DFT results

At the LDA level, Co4GeSi3 (Pm) shows a magnetic moment of 0.00 μB per atom.
According to optB88-vdW, Ga substituting for Si (site 2 of 4) in GeSi4C5 (P3m1) (1 in 16) (remark: doubtful: it includes the strain energy of another functional's geometry) has a substitution energy E_sub of 2.37 eV.
According to MACE-MPA-0+D3(BJ) (machine-learned potential), Hf2ZrS2Se4 (Cm) has a softest optical mode frequency at q = 0 (negative if unstable) of 50.26 cm⁻¹.
At the SevenNet-l3i5 (machine-learned potential) level, Mg substituting for Ca in Ca2SiCO6 (R32) (1 in 8) shows a substitution energy E_sub of 1.47 eV.
At the LDA (VWN) level, the (110) surface of B2 ScRu (Pm-3m) (13.4 Å film) (remark: doubtful: it includes the strain energy of another functional's geometry) shows a γ_surf of 2.18 J m⁻².
According to PBEsol, a (110)-oriented film of TaC (~8 Å thick, outermost Ta replaced by Hf) has an electron work function of 3.23 eV.
According to PBE, the (100) surface plane of rutile (TiO2) (11.6 Å thin film) has an E_vac − E_CBM of 5.54 eV. When TiO2 (rutile, P42/mnm) is measured, the electron affinity is 4 eV.
According to PBEsol, CsCl-type RbBr(110) surface (17.3 Å thin film) has a theoretical E_gap of 3.72 eV. Experimentally, bulk RbBr (rocksalt, Fm-3m) has a band gap of 7.4 eV.
According to PBE+D3(BJ), a sheet of TaWS4 (Pmma) (2 layers) has an electron work function of 5.81 eV.
At the rSCAN level, a (110)-oriented film of ZnCu (~8 Å thick, outermost Cu replaced by Ag) shows a density of states within about 0.2 eV of the Fermi energy of 0.362 states/eV per atom.
According to HSE06@PBE, NaKGeF6 (#216) has a theoretical E_gap of 8.03 eV.
At the RPBE level, KBi2 (I41/amd) (under +3.6% of biaxial strain in the (001) plane) shows a density of states within about 0.4 eV of the Fermi energy of 0.464 states/eV per atom.
At the LDA level, Ba2CoWO6 (Fm-3m) (remark: doubtful) shows a density of states within about 0.4 eV of the Fermi energy of 0.316 states/eV per atom and a spin polarization near the Fermi level of -92.09 %.
According to PBE, the point defect Cd_Ga in GaPd5As (#123) (on 1 of 4 sublattice sites) (remark: doubtful: it includes the strain energy of another functional's geometry) has a substitution energy E_sub of 0.67 eV.
At the PBEsol level, FeTiSr2O6 (#225) shows a density of states within about 0.4 eV of the Fermi energy of 0.297 states/eV per atom, a spin polarization near the Fermi level of -92.73 % and a largest on-site spin moment of 1.527 μ_B.
At the PBEsol level, In4Au(110) surface (#68) (8.6 Å thin film) (remark: doubtful: it includes the strain energy of another functional's geometry) shows a γ_surf of 0.67 J m⁻².